Calculated properties

| Formula | Case | Method | Calculated direct gap Eg,dir [eV] | experiment |
|---|---|---|---|---|
| wurtzite LiCl | +1.6% uniaxial deformation along [0001], cell otherwise fixed | RPBE | 6.040 | unstrained LiCl (rock salt, Fm-3m): band gap = 9.4 eV (mostly low-temperature values) |